Calculations on NbW (Pm3̄m, cubic) with WC yield a DOS within ~0.4 eV of E_F of 0.680 states/eV per atom.
Calculations on CuNiSi (F4̄3m, cubic) with DFT-PBEsol yield a DOS within ~0.4 eV of E_F of 0.473 states/eV per atom.
Calculations on N at the O position (N(O)) (3-fold site) in Cu₂O₃Sr (Cmmm, orthorhombic) (16.7% N doping) with rSCAN (remark: doubtful) yield a DOS within ~0.4 eV of E_F of 0.313 states/eV per atom.
With DFT-PBE, we obtain for a 2D slab of PtS₃TaTe (remark: doubtful) a DOS within ~0.4 eV of E_F of 0.439 states/eV per atom.
Calculations on Si2CGe (P-4m2) (under -1% of biaxial strain in the (001) plane (on the ordered crystal's own axes)) with r²SCAN+rVV10 yield a DOS within ~0.4 eV of E_F of 0.157 states/eV per atom.
With TPSS, we obtain for a neutral Co-on-Pt antisite in RuCo2PtAl4 (Cmmm) (under -1.5% of biaxial strain in the (001) plane ({100} on the underlying tetragonal axes), 32-atom cell) a DOS within ~0.4 eV of E_F of 0.350 states/eV per atom.
With r²SCAN+rVV10, we obtain for NbO₄V (Pmn2₁, orthorhombic) a DOS within ~0.4 eV of E_F of 0.385 states/eV per atom, a spin polarization P close to the Fermi level of 62.71 % and a maximum spin magnetic moment on a single atom of 1.561 μ_B.
With DFT-PBE, we obtain for Cd at the Tl position (Cd(Tl)) in InTl (R3̄m, rhombohedral) (1/16 substitution) (remark: doubtful) a DOS within ~0.4 eV of E_F of 0.667 states/eV per atom.
With DFT-PBE, we obtain for CaPt₅ (P6/mmm, hexagonal) a DOS within ~0.4 eV of E_F of 0.657 states/eV per atom.
Calculations on Ru₃SiV₂Zr₃ (P6̄, hexagonal) with vdW-DF-C09 yield a DOS within ~0.4 eV of E_F of 0.940 states/eV per atom.
With r²SCAN+rVV10, we obtain for a neutral Cr-on-V antisite in CrVS4 (P-6m2) (24-atom cell) a DOS within ~0.4 eV of E_F of 0.250 states/eV per atom, a spin polarization P close to the Fermi level of -48.40 % and a maximum spin magnetic moment on a single atom of 1.641 μ_B.
Calculations on Si substituting for B in calcite-type FeBO3 (R-3c) (25% Si) with DFT (LDA) (remark: not the ground state) yield a DOS within ~0.4 eV of E_F of 0.625 states/eV per atom, a spin polarization P close to the Fermi level of -54.25 %, a total spin magnetic moment of the cell of 18.48 μ_B and a maximum spin magnetic moment on a single atom of 3.873 μ_B.